## In6Se5S, isolated sheet
DFT-LDA results
remark: doubtful
electron affinity: 4.5 eV

## Ga2NAs (space group P3m1), (11-20) slab, film thickness 5.4 Å
GGA-PBE results
electron affinity: 4.4 eV

## PdSeO3, neutral oxygen vacancy (3-fold site) in a sheet, periodic cell with 20 atoms
DFT-LDA results
remark: doubtful
electron affinity: 5.1 eV

## low cristobalite (SiO2), (001) slab, film thickness 7.0 Å
GGA-PBE results
electron affinity: 3.8 eV
experiment: SiO2 (phase not stated): electron affinity = 0.9 eV

## Cd5SeTe4 (space group R3m), (010) slab, film thickness 4.5 Å
DFT-LDA results
electron affinity: 3.7 eV

## Hf3SeS5, isolated sheet
revPBE results
electron affinity: 4.9 eV

## MgZn3O4 (space group R3m), (11-20) surface, 4.8 Å film
PBE+D3(BJ) results
electron affinity: 3.9 eV

## MoSTe, isolated sheet
GGA-PBEsol results
remark: doubtful
electron affinity: 3.3 eV